DFT results

crystal	space group	system	method	remark	result
Fe4IrCoSi2	P-4m2	-	PBEsol+SOC	-	total magnetic moment per atom 1.21 μ_B/atom
KH2PO3Se	Cm, #8	+1.2% shear strain between [100] and [010]	PBEsol	-	electron effective mass m* 0.43 m0
AlB2N2As	P3m1, #156	-	PBEsol	-	DOS near EF (about ±0.2 eV) 0.059 states/eV per atom
open-framework silicon (Si24)	-	+3.38% shear strain between [010] and [100]	PBEsol	-	strain energy 3.592 meV per atom; shear stress τ 1.572 GPa
AgLiKF6	P-31c, #163	-	WC	doubtful: it includes the strain energy of another functional's geometry	ΔHf -1.78 eV atom⁻¹
ordered Mn2HgSe0.5Te2.5	Cm, #8	-	r²SCAN	-	largest on-site spin moment 4.480 Bohr magnetons
Ga3Ag4ZnSr2	P-4m2, #115	on the lattice of Sr2MgAg4Ga3	PBEsol	-	reflectance at 589 nm 77.35 %; n(589 nm) 1.067; extinction coefficient at 589 nm 3.818; n(193 nm) 0.825; extinction coefficient at 193 nm 1.617
AgKH3	I4/mmm, #139	-	r²SCAN	doubtful	average distance from the Ag site to the atoms in its nearest-neighbour shell 1.707 Å
ordered PtRuGe0.5Si1.5	Pm, #6	-	r²SCAN	-	volume 14.5 Å^3/atom
RhKCs2F6	Fm-3m, #225	-	HSE06	-	ΔHf -2.58 eV atom⁻¹
HfBa2GeO6	P4/mmm, #123	-	SevenNet-l3i5 (machine-learned potential)	-	elastic tensor component C44 106.5 GPa; Poisson's ratio νH in the Hill approximation 0.229; polycrystalline longitudinal elastic wave velocity vl 6.170 km s⁻¹; polycrystalline transverse sound velocity 3.659 km s⁻¹; θD^el 503.4 K
CoBa2B2O6	R-3m, #166	+3.6% biaxial strain in the (0001) plane	r2SCAN+SOC	-	largest on-site spin moment 2.685 Bohr magnetons; maximum absolute m_orb over all atomic sites 0.430 Bohr magnetons
RbV2S2O	P4/mmm	-	r²SCAN	-	polycrystalline transverse sound velocity 3.172 km s⁻¹; θD^el 393.1 K
Ru5ZrSi4	P4/mmm, #123	-	optB88-vdW	-	DOS near EF (about ±0.2 eV) 0.421 states/eV per atom
InCd2CuS4	Cm, #8	-	HSE06	-	strong-absorption onset (α = 10 μm⁻¹) 3.177 eV; reflectance at 589 nm 19.41 %; n(589 nm) 2.541; extinction coefficient at 589 nm 0.272; n(193 nm) 2.627; extinction coefficient at 193 nm 1.556
CuTi6Te2	P-62m, #189	on the lattice of Zr6CuTe2	HSE06	-	DOS near EF (about ±0.2 eV) 0.422 states/eV per atom